Relaxed structures from a DFT study of these cases:
- an O vacancy with added F near the interface of amorphous HfO2 on monolayer WS2
- an O vacancy near the interface of amorphous HfO2 on monolayer WS2

They can include metastable forms and reference structures, such as a clean host or a free molecule. Learned potentials proposed many of the starting structures, and made any amorphous part.

A periodic cell (FH8Hf46O96S32W16, net moment 1 μB), relaxed in r2SCAN+rVV10:
199
Lattice="12.6808 0 0 0 10.9819 0 0 0 19.6542" pbc="T T T"
S 7.697 1.314 1.52
S 10.897 1.316 1.539
S 9.307 4.046 1.522
S 12.49 4.048 1.54
S 6.109 4.059 1.535
S 1.391 6.796 1.55
S 7.699 6.801 1.515
S 10.898 6.791 1.502
S 9.308 9.565 1.527
S 12.497 9.552 1.512
S 1.383 1.312 1.552
S 4.529 1.315 1.56
S 2.956 4.053 1.583
S 4.522 6.812 1.576
S 2.97 9.556 1.558
S 6.114 9.554 1.56
W 2.952 0.399 3.132
W 6.124 0.401 3.11
W 9.292 0.407 3.08
W 12.474 0.386 3.099
W 1.373 3.132 3.134
W 4.546 3.142 3.127
W 7.709 3.148 3.077
W 10.891 3.15 3.097
W 2.961 5.886 3.137
W 6.129 5.891 3.099
W 9.296 5.891 3.063
W 12.473 5.884 3.093
W 1.379 8.627 3.102
W 4.544 8.635 3.131
W 7.711 8.63 3.082
W 10.906 8.626 3.057
S 10.867 1.309 4.649
S 9.295 4.072 4.639
S 7.728 6.806 4.642
S 10.87 6.802 4.621
S 9.315 9.53 4.601
S 12.468 9.53 4.638
S 1.351 1.296 4.679
S 4.547 1.311 4.688
S 7.716 1.325 4.652
S 2.966 4.051 4.7
S 6.149 4.065 4.661
S 12.461 4.069 4.67
S 1.365 6.801 4.677
S 4.563 6.8 4.686
S 2.952 9.54 4.684
S 6.149 9.549 4.677
H 9.084 10.037 6.747
O 2.426 1.969 7.245
H 9.028 3.399 7.154
H 11.135 7.446 7.187
O 11.885 10.633 7.318
O 12.054 2.543 7.363
H 6.261 5.409 7.433
O 12.069 7.524 7.415
O 9.133 10.774 7.362
O 6.694 6.279 7.514
Hf 10.707 1.173 7.614
O 1.563 4.703 7.62
O 3.603 6.594 7.591
O 5.286 3.855 7.768
O 4.294 9.742 7.797
O 8.946 2.815 7.926
O 1.885 9.726 7.982
O 5.134 1.072 8.238
Hf 3.074 0.452 8.333
Hf 3.562 4.709 8.276
O 10.965 5.006 8.255
Hf 1.019 2.784 8.428
Hf 0.075 5.786 8.547
O 7.562 8.95 8.472
Hf 12.637 9.271 8.499
Hf 6.549 2.572 8.695
Hf 3.249 8.171 8.659
Hf 5.986 10.2 8.79
O 1.287 7.454 9.063
O 7.475 0.705 9.21
Hf 7.164 7.013 9.251
O 1.024 1.069 9.423
O 9.098 6.479 9.4
O 10.428 0.706 9.489
O 7.433 4.423 9.54
Hf 9.562 4.458 9.548
O 10.684 8.88 9.473
Hf 9.047 10.064 9.465
O 2.941 3.193 9.594
O 5.272 8.026 9.561
O 0.542 4.229 9.923
O 3.679 5.554 10.14
O 3.2 0.117 10.297
O 12.117 6.504 10.4
O 0.499 9.623 10.447
O 5.871 2.552 10.539
O 10.989 3.255 10.5
O 5.914 10.442 10.729
O 3.058 8.244 10.789
O 8.419 8.556 10.89
Hf 10.169 7.363 10.99
O 8.421 2.68 11.08
O 6.507 6.223 11.105
Hf 0.875 7.798 11.207
Hf 10.19 1.637 11.321
Hf 4.612 6.928 11.34
O 8.785 10.965 11.343
Hf 1.141 0.447 11.357
Hf 2.892 4.01 11.45
O 10.182 5.353 11.393
Hf 6.954 1.063 11.528
Hf 6.834 4.172 11.574
Hf 12.119 4.664 11.619
Hf 4.131 10.165 11.805
O 1.464 5.511 11.932
O 11.99 1.169 12.09
O 1.844 2.292 12.149
O 11.631 8.129 12.176
O 4.838 4.321 12.27
O 5.262 8.57 12.506
O 2.374 10.369 12.625
O 4.912 0.725 12.766
Hf 8.285 9.331 12.809
O 9.236 7.422 13.039
F 0.105 10.254 12.97
O 6.821 2.52 13.108
O 8.179 4.718 13.059
O 1.501 7.948 13.059
O 3.723 6.583 13.173
O 9.802 1.704 13.345
O 7.266 10.94 13.336
O 12.303 3.65 13.386
O 10.059 9.831 13.474
O 2.744 4.098 13.683
O 12.207 6.181 13.713
Hf 1.764 6.114 14.009
Hf 11.256 0.365 14.067
Hf 11.061 7.93 14.149
Hf 1.316 2.649 14.174
O 5.988 5.981 14.216
Hf 8.533 3.051 14.29
Hf 4.618 4.494 14.444
Hf 8.018 6.314 14.413
Hf 4.983 7.787 14.375
O 7.155 8.349 14.429
Hf 1.535 9.502 14.409
Hf 5.912 0.942 14.492
O 1.691 0.594 14.736
O 3.524 9.142 14.884
O 12.161 9.42 15.03
O 4.718 2.509 15.128
Hf 11.55 4.816 15.197
O 9.952 6.171 15.157
O 12.439 1.831 15.368
O 0.93 4.614 15.363
O 1.44 7.55 15.417
O 10.17 3.307 15.496
O 7.786 4.54 15.54
O 3.436 5.845 15.499
O 7.503 1.839 15.567
O 5.681 10.348 15.694
O 10.244 0.543 15.766
O 9.666 8.726 15.908
O 2.256 2.661 16.15
O 11.914 6.673 16.355
O 5.241 7.831 16.4
O 7.798 6.918 16.507
O 5.266 4.495 16.626
Hf 7.124 8.925 16.58
O 1.652 9.725 16.706
Hf 1.274 0.775 16.769
Hf 3.893 9.561 16.877
Hf 11.214 2.142 17.039
Hf 4.208 2.533 17.121
Hf 10.069 7.146 17.122
O 11.803 4.167 17.194
Hf 0.753 7.819 17.21
O 8.068 10.595 17.188
Hf 1.209 4.061 17.326
Hf 7.155 5.083 17.344
Hf 10.246 10.227 17.299
O 3.328 0.594 17.356
O 12.059 0.2 17.481
Hf 7.72 1.608 17.529
Hf 3.774 6.072 17.46
O 1.561 6.021 17.86
O 3.08 7.972 17.869
O 11.484 8.514 17.944
O 5.773 1.632 17.956
O 0.535 2.295 18.056
O 3.222 4.085 18.1
O 9.725 1.338 18.178
O 7.801 3.48 18.221
O 5.675 9.473 18.167
O 9.136 5.694 18.289
O 8.819 8.524 18.271
O 5.642 6.15 18.549
H 5.878 10.354 18.517
H 9.522 4.87 18.609
H 5.818 7.048 18.863
H 8.647 8.329 19.196

A periodic cell (FH8Hf46O96S32W16, net moment 1 μB), relaxed in r2SCAN+rVV10:
199
Lattice="12.6808 0 0 0 10.9819 0 0 0 19.6542" pbc="T T T"
S 1.396 1.461 1.524
S 4.538 1.466 1.535
S 7.701 1.464 1.491
S 10.908 1.466 1.51
S 6.12 4.204 1.514
S 9.313 4.19 1.499
S 12.5 4.195 1.513
S 1.401 6.945 1.523
S 7.705 6.944 1.488
S 10.906 6.933 1.472
S 2.98 9.705 1.532
S 6.121 9.707 1.534
S 9.316 9.715 1.484
S 12.51 9.699 1.481
S 2.967 4.204 1.56
S 4.533 6.963 1.55
W 9.297 0.552 3.04
W 9.304 6.037 3.035
W 7.721 8.778 3.046
W 10.914 8.774 3.02
W 2.962 0.548 3.106
W 12.486 0.532 3.067
W 6.133 0.551 3.085
W 1.382 3.28 3.108
W 4.556 3.289 3.104
W 7.718 3.293 3.055
W 10.9 3.298 3.071
W 2.971 6.036 3.113
W 6.136 6.038 3.075
W 12.483 6.032 3.066
W 1.389 8.775 3.076
W 4.553 8.784 3.104
S 1.359 1.443 4.647
S 10.87 1.449 4.607
S 7.728 1.467 4.625
S 6.158 4.214 4.64
S 9.305 4.221 4.614
S 12.468 4.216 4.645
S 7.736 6.957 4.614
S 10.877 6.953 4.587
S 6.162 9.696 4.648
S 9.326 9.677 4.559
S 12.473 9.676 4.61
S 4.556 1.458 4.665
S 2.975 4.2 4.675
S 1.374 6.949 4.65
S 4.572 6.95 4.662
S 2.962 9.69 4.659
H 9.01 9.949 6.785
H 8.791 3.52 7.101
O 2.398 1.896 7.208
H 11.209 7.372 7.157
O 12.05 2.516 7.277
O 12.152 7.418 7.361
O 11.802 10.643 7.419
O 9.091 10.72 7.351
Hf 10.602 1.228 7.479
H 6.304 5.431 7.451
O 6.747 6.293 7.548
O 3.618 6.584 7.546
O 1.558 4.676 7.603
O 5.298 3.856 7.72
O 8.78 2.828 7.78
O 4.301 9.716 7.863
O 1.892 9.679 7.972
O 5.097 1.053 8.243
Hf 3.571 4.698 8.231
Hf 3.069 0.424 8.351
Hf 1.002 2.76 8.353
O 11.022 4.847 8.443
Hf 12.631 9.216 8.457
Hf 0.097 5.74 8.593
O 7.586 8.969 8.554
Hf 6.539 2.564 8.662
Hf 3.268 8.119 8.678
Hf 5.987 10.198 8.862
O 1.321 7.392 9.09
O 7.41 0.697 9.235
O 10.111 1.044 9.314
Hf 7.206 7.046 9.281
O 10.66 8.667 9.269
O 0.964 1.059 9.362
O 2.984 3.141 9.518
O 9.08 6.312 9.469
Hf 9.191 10.082 9.464
O 7.436 4.33 9.576
O 5.274 7.971 9.598
Hf 9.566 4.28 9.698
O 0.67 4.181 9.984
O 3.637 5.557 10.085
O 3.114 0.111 10.348
O 12.159 6.46 10.443
O 0.521 9.574 10.391
O 5.864 2.549 10.533
O 11.13 3.099 10.692
O 3.063 8.204 10.836
O 5.744 10.513 10.786
Hf 10.2 7.296 10.925
O 8.501 8.525 10.866
F 10.907 10.498 10.907
O 8.523 2.637 11.086
O 6.532 6.206 11.117
Hf 0.904 7.79 11.215
Hf 1.112 0.45 11.257
O 8.651 10.939 11.332
Hf 10.292 1.434 11.386
Hf 2.81 3.978 11.364
O 10.231 5.278 11.43
Hf 4.614 6.831 11.365
Hf 6.97 1.07 11.474
Hf 6.81 4.148 11.565
Hf 12.158 4.613 11.665
Hf 4.003 10.1 11.864
O 1.48 5.5 11.968
O 1.813 2.272 12.081
O 11.637 8.157 12.143
O 4.8 4.399 12.207
O 12.179 0.922 12.474
O 5.245 8.532 12.489
O 2.078 10.232 12.564
Hf 8.242 9.312 12.765
O 4.564 0.581 13.022
O 9.243 7.384 13.016
O 6.766 2.471 13.081
O 8.163 4.677 13.063
O 1.485 7.879 13.096
O 3.733 6.552 13.247
O 7.109 10.88 13.26
O 9.767 1.642 13.35
O 12.303 3.602 13.427
O 9.944 9.829 13.531
O 2.728 4.016 13.656
O 12.19 6.152 13.734
Hf 1.753 6.053 14.036
Hf 1.293 2.55 14.138
Hf 11.028 7.927 14.053
Hf 11.174 0.347 14.224
O 6.002 5.949 14.234
Hf 8.517 3.009 14.285
Hf 4.586 4.478 14.419
Hf 8.043 6.28 14.414
Hf 5.037 7.766 14.365
O 7.181 8.322 14.436
Hf 1.591 9.432 14.438
Hf 5.853 0.885 14.483
O 12.226 9.553 14.611
O 1.709 0.521 14.732
O 3.553 9.092 14.883
O 4.742 2.52 15.133
Hf 11.551 4.776 15.225
O 9.989 6.188 15.169
O 12.435 1.752 15.42
O 0.922 4.548 15.376
O 1.381 7.509 15.448
O 10.168 3.264 15.491
O 7.824 4.524 15.547
O 3.385 5.736 15.542
O 7.497 1.794 15.552
O 5.69 10.295 15.722
O 10.152 0.555 15.896
O 9.871 8.737 15.941
O 2.255 2.587 16.141
O 5.242 7.784 16.404
O 11.974 6.53 16.494
O 7.837 6.924 16.514
O 5.286 4.485 16.648
Hf 7.091 8.893 16.605
O 1.636 9.66 16.709
Hf 1.28 0.717 16.768
Hf 3.893 9.499 16.891
Hf 11.209 2.088 17.094
Hf 4.224 2.473 17.109
Hf 10.148 7.118 17.134
O 11.812 4.076 17.221
O 8.056 10.529 17.249
O 3.344 0.527 17.346
Hf 1.22 3.978 17.328
Hf 7.183 5.066 17.345
Hf 0.817 7.713 17.298
Hf 10.238 10.181 17.424
O 12.055 0.125 17.479
Hf 7.742 1.569 17.512
Hf 3.798 5.968 17.482
O 5.799 1.58 17.94
O 1.621 5.91 17.925
O 3.072 7.898 17.863
O 11.581 8.467 17.99
O 0.553 2.213 18.078
O 3.246 3.982 18.111
O 7.817 3.446 18.198
O 5.656 9.413 18.193
O 9.728 1.292 18.275
O 9.167 5.667 18.279
O 8.922 8.491 18.315
H 5.866 10.296 18.537
H 9.555 4.843 18.595
O 5.667 6.122 18.567
H 5.82 7.02 18.889
H 8.769 8.224 19.226

A periodic cell (FH8Hf46O96S32W16, charge -1), relaxed in r2SCAN+rVV10:
199
Lattice="12.6808 0 0 0 10.9819 0 0 0 19.6542" pbc="T T T"
S 1.378 1.4 1.532
S 4.528 1.405 1.538
S 7.696 1.401 1.509
S 10.893 1.405 1.531
S 6.11 4.143 1.518
S 9.305 4.126 1.511
S 12.483 4.132 1.52
S 1.385 6.887 1.514
S 4.522 6.905 1.546
S 7.696 6.89 1.495
S 10.89 6.876 1.479
S 6.116 9.65 1.541
S 12.49 9.645 1.487
S 2.969 9.65 1.525
S 9.303 9.663 1.512
S 2.952 4.141 1.556
W 9.291 5.975 3.046
W 10.902 8.714 3.036
W 2.95 0.488 3.107
W 6.121 0.492 3.097
W 9.289 0.496 3.075
W 12.472 0.473 3.084
W 1.37 3.223 3.112
W 4.543 3.231 3.106
W 7.707 3.233 3.069
W 10.89 3.236 3.092
W 2.957 5.977 3.105
W 6.125 5.98 3.078
W 12.474 5.973 3.068
W 1.379 8.718 3.07
W 4.542 8.728 3.104
W 7.708 8.718 3.066
S 7.708 1.412 4.649
S 10.866 1.392 4.648
S 6.139 4.157 4.647
S 9.291 4.16 4.634
S 1.367 6.893 4.649
S 7.721 6.893 4.627
S 10.866 6.887 4.596
S 9.313 9.612 4.591
S 12.471 9.61 4.616
S 1.347 1.383 4.66
S 4.539 1.401 4.674
S 2.963 4.147 4.679
S 12.464 4.164 4.657
S 4.554 6.892 4.661
S 2.947 9.629 4.661
S 6.141 9.635 4.662
H 9.042 10.086 6.76
H 11.255 7.403 7.019
O 2.432 1.991 7.232
H 9.062 3.418 7.226
O 12.184 7.447 7.28
O 11.893 10.654 7.293
O 12.023 2.584 7.351
H 6.309 5.471 7.436
O 9.129 10.809 7.39
Hf 10.712 1.177 7.628
O 1.569 4.73 7.617
O 6.74 6.334 7.552
O 3.624 6.596 7.6
O 5.285 3.868 7.771
O 4.276 9.771 7.793
O 8.947 2.8 7.968
O 1.87 9.736 7.972
O 5.101 1.09 8.247
Hf 3.054 0.479 8.321
Hf 3.566 4.72 8.278
Hf 1.009 2.829 8.365
O 10.95 4.969 8.368
O 7.534 8.994 8.434
Hf 12.595 9.218 8.406
Hf 0.06 5.786 8.551
Hf 3.234 8.19 8.623
Hf 6.55 2.589 8.672
Hf 5.956 10.214 8.807
O 1.301 7.45 9.055
O 10.598 8.694 9.082
O 7.42 0.699 9.234
O 0.938 1.093 9.322
Hf 7.182 7.084 9.299
O 10.433 0.683 9.515
O 9.071 6.404 9.509
Hf 9.079 10.021 9.466
O 2.93 3.185 9.588
O 7.427 4.386 9.563
O 5.255 8.048 9.562
Hf 9.56 4.405 9.674
O 0.532 4.233 9.924
O 3.652 5.549 10.162
O 3.075 0.17 10.322
O 12.141 6.555 10.38
O 0.371 9.619 10.376
O 5.846 2.575 10.517
O 11.038 3.171 10.66
O 5.691 10.529 10.734
O 3.034 8.296 10.759
O 8.233 8.48 10.793
Hf 10.229 7.439 10.899
O 8.465 2.683 11.076
O 6.445 6.207 11.113
Hf 1.059 0.491 11.207
Hf 0.907 7.848 11.191
O 8.617 0.048 11.332
Hf 4.58 6.963 11.309
F 10.309 9.561 11.253
Hf 10.179 1.549 11.378
Hf 2.882 3.987 11.444
O 10.259 5.383 11.433
Hf 6.875 1.064 11.48
Hf 6.806 4.166 11.564
Hf 12.144 4.668 11.661
Hf 3.967 10.194 11.852
O 1.469 5.481 11.955
O 1.743 2.284 12.103
O 11.778 8.034 12.247
O 11.979 0.773 12.253
O 4.827 4.237 12.289
O 5.154 8.609 12.49
O 2.029 10.269 12.524
Hf 8.31 9.359 12.701
O 4.633 0.696 12.927
O 8.168 4.706 13.043
O 9.284 7.449 12.979
O 6.808 2.462 13.091
O 1.591 7.885 13.062
O 3.772 6.504 13.176
O 7.084 10.842 13.243
O 9.765 1.689 13.367
O 12.284 3.577 13.401
O 2.727 4.035 13.683
O 9.919 9.849 13.678
O 12.234 6.12 13.774
Hf 1.756 6.067 14.021
Hf 11.05 7.922 14.09
Hf 11.157 0.361 14.198
Hf 1.3 2.589 14.164
O 6.017 5.954 14.228
Hf 8.511 3.046 14.298
Hf 5.031 7.759 14.333
Hf 4.607 4.484 14.43
Hf 8.053 6.32 14.383
O 7.176 8.327 14.377
Hf 1.597 9.442 14.412
Hf 5.883 0.907 14.477
O 12.244 9.578 14.598
O 1.712 0.541 14.708
O 3.559 9.114 14.864
O 4.739 2.511 15.135
O 9.993 6.198 15.146
Hf 11.554 4.772 15.237
O 12.436 1.762 15.403
O 0.927 4.535 15.381
O 1.355 7.53 15.419
O 10.16 3.273 15.511
O 7.821 4.56 15.527
O 3.404 5.802 15.509
O 7.499 1.806 15.555
O 5.692 10.326 15.709
O 10.171 0.559 15.89
O 9.879 8.732 15.965
O 2.259 2.589 16.15
O 5.252 7.811 16.362
O 11.97 6.538 16.482
O 7.847 6.949 16.489
O 5.282 4.497 16.621
Hf 7.096 8.909 16.568
O 1.643 9.669 16.686
Hf 1.279 0.719 16.756
Hf 3.904 9.511 16.872
Hf 11.21 2.088 17.095
Hf 4.227 2.473 17.111
O 11.817 4.082 17.227
Hf 10.152 7.124 17.151
O 8.062 10.535 17.227
O 3.345 0.531 17.333
Hf 1.223 3.978 17.339
Hf 7.184 5.089 17.331
Hf 0.82 7.727 17.285
Hf 10.244 10.186 17.424
O 12.063 0.127 17.471
Hf 7.742 1.573 17.523
Hf 3.797 5.982 17.466
O 3.076 7.908 17.83
O 5.799 1.588 17.939
O 1.624 5.923 17.895
O 11.599 8.469 17.984
O 0.553 2.209 18.068
O 3.252 3.999 18.091
O 7.811 3.459 18.162
O 5.671 9.396 18.165
O 9.728 1.298 18.264
O 9.147 5.671 18.264
O 8.943 8.503 18.323
O 5.668 6.135 18.528
H 9.516 4.865 18.643
H 5.885 10.246 18.575
H 5.822 7.005 18.92
H 8.787 8.292 19.248

A periodic cell (FH8Hf46O96S32W16, charge -1), relaxed in r2SCAN+rVV10:
199
Lattice="12.6808 0 0 0 10.9819 0 0 0 19.6542" pbc="T T T"
S 1.411 1.319 1.542
S 7.723 1.317 1.51
S 10.924 1.321 1.531
S 9.336 4.049 1.514
S 6.135 4.064 1.528
S 12.518 4.054 1.53
S 1.419 6.804 1.536
S 7.724 6.806 1.508
S 10.926 6.794 1.492
S 2.999 9.565 1.544
S 9.334 9.569 1.52
S 12.525 9.558 1.501
S 4.555 1.323 1.551
S 2.984 4.061 1.573
S 4.548 6.822 1.569
S 6.142 9.56 1.551
W 10.934 8.63 3.049
W 2.98 0.405 3.122
W 6.151 0.408 3.104
W 9.318 0.412 3.075
W 12.503 0.391 3.091
W 1.4 3.141 3.125
W 4.573 3.148 3.121
W 7.737 3.152 3.071
W 10.92 3.155 3.093
W 2.986 5.894 3.129
W 6.155 5.897 3.094
W 9.324 5.895 3.057
W 12.504 5.89 3.085
W 1.409 8.636 3.091
W 4.571 8.645 3.124
W 7.738 8.634 3.077
S 7.741 1.33 4.649
S 10.894 1.313 4.647
S 9.322 4.075 4.636
S 7.754 6.81 4.638
S 10.899 6.806 4.615
S 9.344 9.532 4.597
S 12.499 9.534 4.633
S 1.376 1.3 4.673
S 4.572 1.317 4.685
S 2.992 4.061 4.698
S 6.175 4.07 4.658
S 12.491 4.076 4.667
S 1.393 6.812 4.672
S 4.587 6.808 4.681
S 2.977 9.548 4.68
S 6.175 9.555 4.675
H 9.045 10.044 6.727
H 8.994 3.396 7.145
H 11.173 7.454 7.115
O 2.427 1.98 7.276
O 11.887 10.638 7.335
O 12.04 2.548 7.393
H 6.246 5.411 7.427
O 12.085 7.525 7.424
O 9.127 10.76 7.366
O 6.68 6.278 7.527
Hf 10.698 1.171 7.591
O 1.554 4.701 7.636
O 3.598 6.587 7.609
O 5.279 3.852 7.78
O 4.288 9.739 7.809
O 8.921 2.825 7.929
O 1.881 9.724 7.998
O 5.128 1.071 8.248
Hf 3.068 0.452 8.339
Hf 3.552 4.702 8.279
O 10.96 5.007 8.265
Hf 1.011 2.781 8.441
O 7.554 8.945 8.477
Hf 12.634 9.272 8.504
Hf 0.069 5.786 8.551
Hf 6.544 2.573 8.693
Hf 3.244 8.167 8.666
Hf 5.981 10.199 8.791
O 1.285 7.448 9.08
O 7.467 0.702 9.213
Hf 7.155 7.008 9.256
O 1.017 1.066 9.435
O 9.091 6.478 9.403
O 10.406 0.717 9.475
O 7.422 4.428 9.549
Hf 9.553 4.457 9.547
O 10.679 8.882 9.482
Hf 9.042 10.063 9.458
O 2.938 3.195 9.614
O 5.265 8.02 9.571
O 0.54 4.23 9.94
O 3.667 5.557 10.149
O 3.193 0.121 10.306
O 12.108 6.504 10.405
O 5.867 2.551 10.541
O 10.98 3.258 10.505
O 0.494 9.62 10.456
O 5.907 10.437 10.731
O 3.053 8.248 10.799
O 8.412 8.555 10.892
Hf 10.161 7.364 10.991
O 8.414 2.678 11.077
O 6.501 6.223 11.116
Hf 0.867 7.795 11.213
Hf 10.182 1.634 11.312
Hf 4.606 6.925 11.345
O 8.778 10.962 11.34
Hf 1.138 0.446 11.363
O 10.172 5.354 11.397
Hf 6.947 1.061 11.524
Hf 2.879 4.017 11.455
Hf 6.825 4.169 11.576
Hf 12.107 4.666 11.623
Hf 4.123 10.161 11.806
O 1.451 5.519 11.942
O 11.98 1.167 12.085
O 1.836 2.291 12.159
O 11.623 8.126 12.18
O 4.829 4.319 12.274
O 5.257 8.569 12.511
O 2.37 10.366 12.633
O 4.906 0.722 12.766
Hf 8.275 9.329 12.807
O 9.226 7.42 13.04
F 0.099 10.257 12.97
O 6.814 2.517 13.106
O 8.172 4.716 13.058
O 1.493 7.948 13.066
O 3.712 6.582 13.176
O 9.794 1.704 13.339
O 7.26 10.94 13.335
O 12.295 3.653 13.389
O 10.05 9.83 13.468
O 2.733 4.101 13.69
O 12.198 6.183 13.726
Hf 1.752 6.115 14.017
Hf 11.245 0.365 14.063
Hf 1.307 2.649 14.178
O 5.979 5.981 14.215
Hf 11.047 7.932 14.152
Hf 8.525 3.048 14.289
Hf 4.608 4.495 14.447
Hf 8.01 6.313 14.414
Hf 4.973 7.786 14.379
O 7.146 8.347 14.431
Hf 1.522 9.5 14.415
Hf 5.904 0.939 14.492
O 1.681 0.591 14.738
O 3.508 9.132 14.889
O 12.148 9.421 15.025
O 4.704 2.504 15.12
Hf 11.54 4.814 15.204
O 9.945 6.17 15.159
O 12.427 1.829 15.363
O 0.92 4.613 15.369
O 1.419 7.549 15.423
O 10.16 3.305 15.493
O 7.776 4.539 15.533
O 3.428 5.851 15.501
O 7.494 1.837 15.565
O 5.663 10.34 15.682
O 10.232 0.541 15.756
O 9.667 8.716 15.898
O 2.244 2.657 16.149
O 11.906 6.657 16.377
O 5.23 7.827 16.401
O 7.79 6.914 16.505
O 5.258 4.489 16.614
Hf 7.108 8.918 16.585
O 1.638 9.722 16.709
Hf 1.262 0.772 16.77
Hf 3.88 9.559 16.88
Hf 11.202 2.135 17.037
Hf 4.198 2.53 17.116
Hf 10.061 7.146 17.127
O 11.792 4.157 17.195
Hf 0.746 7.814 17.223
O 8.056 10.589 17.163
O 3.318 0.59 17.349
Hf 1.199 4.055 17.332
Hf 7.153 5.075 17.343
Hf 10.237 10.224 17.292
O 12.049 0.195 17.471
Hf 7.71 1.598 17.529
Hf 3.765 6.069 17.463
O 5.762 1.628 17.942
O 1.555 6.015 17.86
O 3.064 7.967 17.862
O 11.474 8.517 17.938
O 0.524 2.287 18.052
O 3.214 4.081 18.089
O 9.715 1.321 18.167
O 7.802 3.47 18.203
O 5.66 9.473 18.159
O 9.124 5.687 18.276
O 8.81 8.529 18.261
O 5.636 6.124 18.536
H 5.858 10.343 18.537
H 9.507 4.883 18.646
H 5.818 6.985 18.935
H 8.655 8.383 19.199
